Simulation summary

Task: estimate the transition-state theory on rev-vdW-DF2//r2SCAN+rVV10 result for the reaction GeCl2(g) + H* → GeHCl2* (insertion in a surface bond) at a surface Si atom on H-terminated Si(110) (1.25 nm² cell) (remark: not checked against measurements).
Answer: log10 of the rate of crossing the barrier in s⁻¹ (from the gas at 1 Torr, per free site, 400 °C) -5.6, log10 of the rate of crossing the barrier in s⁻¹ (from the gas at 1 Torr, per free site, 600 °C) -3.9, log10 of the rate of crossing the barrier in s⁻¹ (from the gas at 1 Torr, per free site, 800 °C) -2.8, log10 of the rate of crossing the barrier in s⁻¹ (from the gas at 1 Torr, per free site, 1000 °C) -2.0, log10 of the rate constant of crossing the barrier in s⁻¹ (from the adsorbed state, 400 °C) 2.4 and log10 of the rate constant of crossing the barrier in s⁻¹ (from the adsorbed state, 600 °C) 4.7

Q: What does transition-state theory on ωB97M-V//r2SCAN+rVV10 with a CCSD(T) cluster correction give for the ligand transfer F* + SiCl4 → Cl* + SiFCl3, which hands Cl to a top Si atom (originally bonded to 3 O and 1 F) on α-cristobalite SiO₂(101) at a surface fluorine density of 4.9 nm⁻² (1.63 nm² cell) (remark: r2SCAN+rVV10 missed its lab check on barriers)?
A: The log10 of the rate of crossing the barrier in s⁻¹ (from the gas at 1 Torr, per free site, 150 °C) is -23.1, the log10 of the rate of crossing the barrier in s⁻¹ (from the gas at 1 Torr, per free site, 250 °C) is -18.5, the log10 of the rate of crossing the barrier in s⁻¹ (from the gas at 1 Torr, per free site, 350 °C) is -15.4, the log10 of the rate constant of crossing the barrier in s⁻¹ (from the adsorbed state, 150 °C) is -16.0, the log10 of the rate constant of crossing the barrier in s⁻¹ (from the adsorbed state, 250 °C) is -10.7 and the log10 of the rate constant of crossing the barrier in s⁻¹ (from the adsorbed state, 350 °C) is -7.1.

Q: What does transition-state theory on r2SCAN+rVV10 give for the reaction O-Hf(NEt2)3* + H2O → O-Hf(NEt2)2(OH)* + HNEt2 (co-reactant's ligand exchange; following O-H* + Hf(NEt2)4 → O-Hf(NEt2)3* + HNEt2; the grafted Hf is bonded to two O of the surface) on hydroxylated m-HfO₂(-111) with 2.3 terminal and 2.3 bridging OH groups per nm² (1.31 nm² cell) (remark: this method missed its lab check on barriers; a higher saddle may lie on the way; the barrier may be largely the molecule's release from another site)?
A: The log10 of the rate of crossing the barrier in s⁻¹ (from the gas at 1 Torr, per free site, 300 °C) is -1.4, the log10 of the rate of crossing the barrier in s⁻¹ (from the gas at 1 Torr, per free site, 400 °C) is -0.9, the log10 of the rate constant of crossing the barrier in s⁻¹ (from the adsorbed state, 100 °C) is -8.8, the log10 of the rate constant of crossing the barrier in s⁻¹ (from the adsorbed state, 200 °C) is -4.2, the log10 of the rate constant of crossing the barrier in s⁻¹ (from the adsorbed state, 300 °C) is -1.2 and the log10 of the rate constant of crossing the barrier in s⁻¹ (from the adsorbed state, 400 °C) is 0.8.

Task: estimate the transition-state theory on r2SCAN+rVV10 result for the etch step CH3F(g) → CH3 (on 1 Si) + F (on 1 Si) (CH3F breaking its C-F bond) on bare 4H-SiC(11-20) (1.07 nm² cell) (remark: not checked against measurements; a lower path may exist; a spin crossing wasn't calculated).
Answer: log10 of the rate of crossing the barrier in s⁻¹ (from the gas at 1 Torr, per free site, 250 °C) 4.6, log10 of the rate of crossing the barrier in s⁻¹ (from the gas at 1 Torr, per free site, 600 °C) 4.2, log10 of the rate constant of crossing the barrier in s⁻¹ (from the adsorbed state, 25 °C) 4.4, log10 of the rate constant of crossing the barrier in s⁻¹ (from the adsorbed state, 250 °C) 8.4 and log10 of the rate constant of crossing the barrier in s⁻¹ (from the adsorbed state, 600 °C) 10.6

Q: What does transition-state theory on HSE06-D3(BJ)//r2SCAN+rVV10 give for the etch step (*Ge)2GeF2 + H2O(g) → (*Ge)GeF2(OH) + *GeH (H2O breaking the Ge-Ge back bond; once the site has reacted with 1 HF) on (2×1)-reconstructed Ge(100) surface with each dimer atom capped by a single H (1.28 nm² cell) (remark: r2SCAN+rVV10 missed its lab check on barriers)?
A: The log10 of the rate of crossing the barrier in s⁻¹ (from the gas at 1 Torr, per free site, 25 °C) is -19.3, the log10 of the rate of crossing the barrier in s⁻¹ (from the gas at 1 Torr, per free site, 250 °C) is -9.9, the log10 of the rate of crossing the barrier in s⁻¹ (from the gas at 1 Torr, per free site, 600 °C) is -4.7, the log10 of the rate constant of crossing the barrier in s⁻¹ (from the adsorbed state, 25 °C) is -14.8, the log10 of the rate constant of crossing the barrier in s⁻¹ (from the adsorbed state, 250 °C) is -3.5 and the log10 of the rate constant of crossing the barrier in s⁻¹ (from the adsorbed state, 600 °C) is 2.4.

Q: What does transition-state theory on r2SCAN+rVV10 give for the reaction SiH2Cl2(g) → SiH2Cl* + Cl* (dissociative adsorption) at the two atoms of one dimer (bare Si and bare Si) on Si(001)-(2×1) with spectator H adatoms and a single As atom in the closest equivalent top-layer site without a direct bond to the reaction site (no H on As, 2.36 nm² cell) (remark: this method missed its lab check on barriers)?
A: The log10 of the rate of crossing the barrier in s⁻¹ (from the gas at 1 Torr, per free site, 400 °C) is 3.3, the log10 of the rate of crossing the barrier in s⁻¹ (from the gas at 1 Torr, per free site, 600 °C) is 2.9, the log10 of the rate of crossing the barrier in s⁻¹ (from the gas at 1 Torr, per free site, 800 °C) is 2.6, the log10 of the rate of crossing the barrier in s⁻¹ (from the gas at 1 Torr, per free site, 1000 °C) is 2.5, the log10 of the rate constant of crossing the barrier in s⁻¹ (from the adsorbed state, 400 °C) is 11.4 and the log10 of the rate constant of crossing the barrier in s⁻¹ (from the adsorbed state, 600 °C) is 11.5.

Q: What does transition-state theory on ωB97M-V//r2SCAN+rVV10 give for the etch step Cl2(g) → Cl (on 1 O and 1 Ti) + Cl (on 1 Ti) (Cl2 breaking its Cl-Cl bond) on bare (001) face of tetragonal-phase SrTiO₃, terminated by a TiO₂ plane (1.21 nm² cell) (remark: not checked against measurements; a lower path may exist)?
A: The log10 of the rate of crossing the barrier in s⁻¹ (from the gas at 1 Torr, per free site, 25 °C) is -0.9, the log10 of the rate of crossing the barrier in s⁻¹ (from the gas at 1 Torr, per free site, 250 °C) is 0.2, the log10 of the rate of crossing the barrier in s⁻¹ (from the gas at 1 Torr, per free site, 600 °C) is 1.0, the log10 of the rate constant of crossing the barrier in s⁻¹ (from the adsorbed state, 25 °C) is 5.0, the log10 of the rate constant of crossing the barrier in s⁻¹ (from the adsorbed state, 250 °C) is 8.0 and the log10 of the rate constant of crossing the barrier in s⁻¹ (from the adsorbed state, 600 °C) is 9.6.

Q: What does transition-state theory on r2SCAN+rVV10 give for the ligand transfer F* + TiCl4 → Cl* + TiFCl3, which hands Cl to a top Sn atom (originally bonded to 6 F) on SnF4(001) (1.65 nm² cell) (remark: this method missed its lab check on barriers)?
A: The log10 of the rate of crossing the barrier in s⁻¹ (from the gas at 1 Torr, per free site, 150 °C) is 1.3, the log10 of the rate of crossing the barrier in s⁻¹ (from the gas at 1 Torr, per free site, 250 °C) is 1.1, the log10 of the rate of crossing the barrier in s⁻¹ (from the gas at 1 Torr, per free site, 350 °C) is 1.0, the log10 of the rate constant of crossing the barrier in s⁻¹ (from the adsorbed state, 150 °C) is 8.1, the log10 of the rate constant of crossing the barrier in s⁻¹ (from the adsorbed state, 250 °C) is 8.8 and the log10 of the rate constant of crossing the barrier in s⁻¹ (from the adsorbed state, 350 °C) is 9.3.

Q: What does transition-state theory on r2SCAN+rVV10 give for the reaction SiH2Cl2(g) → SiH2Cl* + Cl* (dissociative adsorption; SiH2Cl goes to the Ge atom and Cl to the Si atom) at two bonded surface atoms (bare Si and bare Ge) on otherwise H-terminated Si(110) (1.25 nm² cell) (remark: this method missed its lab check on barriers)?
A: The log10 of the rate of crossing the barrier in s⁻¹ (from the gas at 1 Torr, per free site, 400 °C) is 1.9, the log10 of the rate of crossing the barrier in s⁻¹ (from the gas at 1 Torr, per free site, 600 °C) is 1.7, the log10 of the rate of crossing the barrier in s⁻¹ (from the gas at 1 Torr, per free site, 800 °C) is 1.6, the log10 of the rate of crossing the barrier in s⁻¹ (from the gas at 1 Torr, per free site, 1000 °C) is 1.6, the log10 of the rate constant of crossing the barrier in s⁻¹ (from the adsorbed state, 400 °C) is 10.4 and the log10 of the rate constant of crossing the barrier in s⁻¹ (from the adsorbed state, 600 °C) is 10.7.

Task: estimate the transition-state theory on RPBE//r2SCAN+rVV10 result for the etch step (*N)2(*NH)SiF + H2O(g) → (*N)2SiF(OH)···*NH2 (H2O adding across the Si-N back bond (to *NH); biaxially strained by +4%) on NH₂/NH-terminated β-Si₃N₄(0001) (6.0 NH₂/nm², 6.0 NH/nm²) (1.62 nm² cell) (remark: r2SCAN+rVV10 missed its lab check on barriers).
Answer: log10 of the rate of crossing the barrier in s⁻¹ (from the gas at 1 Torr, per free site, 25 °C) -27.4, log10 of the rate of crossing the barrier in s⁻¹ (from the gas at 1 Torr, per free site, 250 °C) -15.0, log10 of the rate of crossing the barrier in s⁻¹ (from the gas at 1 Torr, per free site, 600 °C) -8.3 and log10 of the rate constant of crossing the barrier in s⁻¹ (from the adsorbed state, 25 °C) -19.8

Task: estimate the transition-state theory on RPBE//r2SCAN+rVV10 result for the reaction PH3(g) + CH3* → PH2* + CH4(g) (exchange with a surface group; the molecule's H atom bonds to the surface group's C atom, and the rest of the molecule stays on the surface) at a surface Ga atom on otherwise clean GaAs(001)-c(4×4)α (a neighbouring As bears H, the dimer is the middle one of its block, 1.28 nm² cell) (remark: not checked against measurements).
Answer: log10 of the rate of crossing the barrier in s⁻¹ (from the gas at 1 Torr, per free site, 400 °C) -8.2, log10 of the rate of crossing the barrier in s⁻¹ (from the gas at 1 Torr, per free site, 550 °C) -6.2 and log10 of the rate of crossing the barrier in s⁻¹ (from the gas at 1 Torr, per free site, 700 °C) -4.9

Q: What does transition-state theory on HSE06-D3(BJ)//r2SCAN+rVV10 give for the etch step Cl2(g) → Cl (held as an anion, near the surface but with no covalent bond to it) + Cl (on 1 S) (Cl2 breaking its Cl-Cl bond) on monolayer WS2 (1.39 nm² cell) (remark: not checked against measurements)?
A: The log10 of the rate of crossing the barrier in s⁻¹ (from the gas at 1 Torr, per free site, 25 °C) is -20.7, the log10 of the rate of crossing the barrier in s⁻¹ (from the gas at 1 Torr, per free site, 250 °C) is -10.6, the log10 of the rate of crossing the barrier in s⁻¹ (from the gas at 1 Torr, per free site, 600 °C) is -5.2, the log10 of the rate constant of crossing the barrier in s⁻¹ (from the adsorbed state, 25 °C) is -15.6, the log10 of the rate constant of crossing the barrier in s⁻¹ (from the adsorbed state, 250 °C) is -3.6 and the log10 of the rate constant of crossing the barrier in s⁻¹ (from the adsorbed state, 600 °C) is 2.7.